Calculated properties

## I/Rh(100) with 10.5 I atoms nm⁻² adsorbed on the originally clean surface, 1.15 nm² surface cell
r²SCAN+rVV10 results
remark: a rebuilt layer, which a real surface needn't reach; from a provisional projection; its electronic state is in doubt; r2SCAN+rVV10's magnetism here may be an artefact
mean ICOHP of the intact back bonds to Rh before the modification (surface Rh bonded to 2 I of the added atoms): -1.33 eV
mean ICOHP of the intact back bonds to Rh after the modification (surface Rh bonded to 2 I of the added atoms): -1.22 eV